Simulation summary

Task: estimate the v2-sregTM result for a hexagonal dihafnium silicide(10-10) slab in P-62m (12.5-Å-thick slab).
Answer: density of states within about 0.2 eV of the Fermi energy 0.729 states/eV per atom

Q: What does DFT-r2SCAN give for SrAgZnSi2 in I-4m2?
A: The density of states within about 0.2 eV of the Fermi energy is 0.219 states/eV per atom.

Task: estimate the DFT-PBEsol result for a monoclinic La4Br5Cl(010) slab in C2/m (6.0-Å-thick slab).
Answer: density of states within about 0.2 eV of the Fermi energy 0.760 states/eV per atom

Task: estimate the DFT-PBEsol result for a tetragonal Al4PdSi(110) slab in I4_1/amd (8.4-Å-thick slab).
Answer: density of states within about 0.2 eV of the Fermi energy 0.366 states/eV per atom

Task: estimate the HSEsol result for a (010) surface slab of Zn2CuRh3 (~13 Å thick ({110} of the parent cubic lattice)).
Answer: density of states within about 0.2 eV of the Fermi energy 0.573 states/eV per atom

Task: estimate the DFT-r2SCAN result for the (001) surface of Si3C in Cmcm (6.6 Å film).
Answer: density of states within about 0.2 eV of the Fermi energy 0.515 states/eV per atom

Q: What does HSE12s give for a tetragonal GaInZn2Sr(100) slab in I4mm (6.6-Å-thick slab) (remark: doubtful)?
A: The density of states within about 0.2 eV of the Fermi energy is 0.395 states/eV per atom.

Task: estimate the SG4 result for a tetragonal Y4SiGeS2(100) slab in I-4m2 (5.6-Å-thick slab).
Answer: density of states within about 0.2 eV of the Fermi energy 0.110 states/eV per atom

Task: estimate the DFT-HSE06 result for a tetragonal Ta8Ti(100) slab in I4/mmm (4.9-Å-thick slab) (remark: doubtful).
Answer: density of states within about 0.2 eV of the Fermi energy 0.699 states/eV per atom

Task: estimate the HISS result for a tetragonal CdNaK2F6(100) slab in I4/m (12.0-Å-thick slab) (remark: doubtful: the average over energy may be far from the value at the Fermi level itself, and can even change the other way).
Answer: density of states within about 0.2 eV of the Fermi energy 0.798 states/eV per atom

Q: What does DFT-PBEsol give for an orthorhombic PdTa3(100) slab in Cmmm (5.2-Å-thick slab)?
A: The density of states within about 0.2 eV of the Fermi energy is 1.132 states/eV per atom.

Task: estimate the DFT (LDA) result for monoclinic AlZnLa in C2/m.
Answer: density of states within about 0.2 eV of the Fermi energy 0.549 states/eV per atom

Task: estimate the SCAN+rVV10 result for a rhombohedral SnAu2Sb(11-20) slab in R-3m (8.1-Å-thick slab).
Answer: density of states within about 0.2 eV of the Fermi energy 0.500 states/eV per atom

Q: What does HISS give for a tetragonal Cu5Ni2Pt(100) slab in I4/mmm (5.4-Å-thick slab)?
A: The density of states within about 0.2 eV of the Fermi energy is 0.223 states/eV per atom, the spin polarisation near the Fermi level is 11.77 % and the largest local spin magnetic moment μ_spin is 1.047 Bohr magnetons.

Q: What does DFT-PBEsol give for the (100) surface of Sn2SbSe4 in Fdd2 (6.9 Å film)?
A: The density of states within about 0.2 eV of the Fermi energy is 0.422 states/eV per atom.

Q: What does DFT (LDA) give for a tetragonal Cu7Ag3(110) slab in P4mm (5.8-Å-thick slab) (remark: doubtful)?
A: The density of states within about 0.2 eV of the Fermi energy is 0.284 states/eV per atom.